DFT results

Ga₄Mo [#229] was studied in r2SCAN, where its ε′(633 nm) equals 17 and its ε″(633 nm) equals 12.

Zn₆Co [#65] was studied in r2SCAN, where its V/N equals 14.1 Å³/atom.

Within r2SCAN, Ga₅CuY₂ [#107] is found to have a DOS at EF of 0.23 per eV per atom.

Ga₁₀PtLa₃ [#47] was studied in r2SCAN, where its lightness (L*) equals 78, its color coordinate a* equals 1, its CIE 1976 b* coordinate equals 1 and its CIELAB chroma equals 2.